We ran r2SCAN on Si (Fd-3m) with Sn on 0.463% of the Si sites (2.3×10²⁰ cm⁻³) (periodic array of neutral dopants, at the undoped r2SCAN lattice) (remark: not checked against measurements) and found that its calculated strain-induced band-gap shift (dopant lattice strain only) is 0.005 eV. When 1.56 at.% In-substituted Ge (Fd-3m, impurity density 6.8×10²⁰ cm⁻³) (neutral dopants in a periodic supercell, undoped r2SCAN lattice parameters) is calculated with r2SCAN (remark: not checked against measurements), the calculated strain-induced band-gap shift (dopant lattice strain only) is -0.026 eV. When 0.463 at.% Si-substituted Ge (Fd-3m, impurity density 2.0×10²⁰ cm⁻³) (neutral dopants in a periodic supercell, undoped r2SCAN lattice parameters) is calculated with r2SCAN (remark: not checked against measurements), the calculated strain-induced band-gap shift (dopant lattice strain only) is 0.002 eV. We ran r2SCAN on Ge (Fd-3m) with Sn on 0.463% of the Ge sites (2.0×10²⁰ cm⁻³) (periodic array of neutral dopants, at the undoped r2SCAN lattice) (remark: not checked against measurements) and found that its calculated strain-induced band-gap shift (dopant lattice strain only) is -0.007 eV. We ran r2SCAN on 0.463 at.% B-substituted Ge (Fd-3m, impurity density 2.0×10²⁰ cm⁻³) (neutral dopants in a periodic supercell, undoped r2SCAN lattice parameters) (remark: not checked against measurements) and found that its calculated strain-induced band-gap shift (dopant lattice strain only) is 0.015 eV. We ran r2SCAN on 1.85 at.% As-substituted Si (Fd-3m, impurity density 9.2×10²⁰ cm⁻³) (neutral dopants in a periodic supercell, undoped r2SCAN lattice parameters) (remark: not checked against measurements) and found that its calculated strain-induced band-gap shift (dopant lattice strain only) is 0.000 eV. When 1.85 at.% Al-substituted Ge (Fd-3m, impurity density 8.1×10²⁰ cm⁻³) (neutral dopants in a periodic supercell, undoped r2SCAN lattice parameters) is calculated with r2SCAN (remark: not checked against measurements), the calculated strain-induced band-gap shift (dopant lattice strain only) is -0.006 eV. When 0.781 at.% N-substituted Si (Fd-3m, impurity density 3.9×10²⁰ cm⁻³) (neutral dopant in a 3m configuration, repeated periodically, cell clamped at the dopant-free r2SCAN lattice) is calculated with r2SCAN (remark: not checked against measurements; another form is close in energy, and other methods may prefer it), the calculated strain-induced band-gap shift (dopant lattice strain only) is -0.012 eV. When Bi-substituted GaAs (F-43m, As-site dopant fraction 6.25%, dopant concentration 1.4×10²¹ cm⁻³) (neutral dopants in a periodic supercell, undoped r2SCAN lattice parameters) is calculated with r2SCAN (remark: not checked against measurements), the calculated strain-induced band-gap shift (dopant lattice strain only) is -0.178 eV. When GaAs (F-43m) with Cd on 1.56% of the Ga sites (3.4×10²⁰ cm⁻³) (periodic array of neutral dopants, at the undoped r2SCAN lattice) is calculated with r2SCAN (remark: not checked against measurements), the calculated strain-induced band-gap shift (dopant lattice strain only) is -0.025 eV. When 0.463 at.% Ga-substituted Si (Fd-3m, impurity density 2.3×10²⁰ cm⁻³) (neutral dopants in a periodic supercell, undoped r2SCAN lattice parameters) is calculated with r2SCAN (remark: not checked against measurements), the calculated strain-induced band-gap shift (dopant lattice strain only) is 0.001 eV. When Si:Sb (Fd-3m, 3.12 at.% substitutional, N_Sb = 1.5×10²¹ cm⁻³) (neutral dopants in a periodic supercell, undoped r2SCAN lattice parameters) is calculated with r2SCAN (remark: not checked against measurements), the calculated strain-induced band-gap shift (dopant lattice strain only) is 0.026 eV. When Ge:N (Fd-3m, 3.12 at.% substitutional, N_N = 1.4×10²¹ cm⁻³) (neutral dopants in a periodic supercell, undoped r2SCAN lattice parameters) is calculated with r2SCAN (remark: not checked against measurements), the calculated strain-induced band-gap shift (dopant lattice strain only) is 0.097 eV. When GaAs (F-43m) with C replacing 3.7% of the As atoms (8.1×10²⁰ cm⁻³) (neutral dopants in a periodic supercell, undoped r2SCAN lattice parameters) is calculated with r2SCAN (remark: not checked against measurements), the calculated strain-induced band-gap shift (dopant lattice strain only) is 0.173 eV. We ran r2SCAN on Ge (Fd-3m) with Ga on 0.463% of the Ge sites (2.0×10²⁰ cm⁻³) (periodic array of neutral dopants, at the undoped r2SCAN lattice) (remark: not checked against measurements) and found that its calculated strain-induced band-gap shift (dopant lattice strain only) is 0.000 eV. We ran r2SCAN on 1.56 at.% Sb-substituted Si (Fd-3m, impurity density 7.7×10²⁰ cm⁻³) (neutral dopants in a periodic supercell, undoped r2SCAN lattice parameters) (remark: not checked against measurements) and found that its calculated strain-induced band-gap shift (dopant lattice strain only) is 0.013 eV. When 0.781 at.% Te-substituted Si (Fd-3m, impurity density 3.9×10²⁰ cm⁻³) (neutral dopants in a periodic supercell, undoped r2SCAN lattice parameters) is calculated with r2SCAN (remark: not checked against measurements), the calculated strain-induced band-gap shift (dopant lattice strain only) is 0.007 eV. We ran r2SCAN on GaAs (F-43m) with Bi replacing 1.56% of the As atoms (3.4×10²⁰ cm⁻³) (neutral dopants in a periodic supercell, undoped r2SCAN lattice parameters) (remark: not checked against measurements) and found that its calculated strain-induced band-gap shift (dopant lattice strain only) is -0.044 eV. When 0.781 at.% Bi-substituted Si (Fd-3m, impurity density 3.9×10²⁰ cm⁻³) (neutral dopants in a periodic supercell, undoped r2SCAN lattice parameters) is calculated with r2SCAN (remark: not checked against measurements), the calculated strain-induced band-gap shift (dopant lattice strain only) is 0.009 eV. We ran r2SCAN on Ge:As (Fd-3m, 3.12 at.% substitutional, N_As = 1.4×10²¹ cm⁻³) (neutral dopants in a periodic supercell, undoped r2SCAN lattice parameters) (remark: not checked against measurements; rough, as the carriers share unlike valleys) and found that its calculated strain-induced band-gap shift (dopant lattice strain only) is -0.032 eV.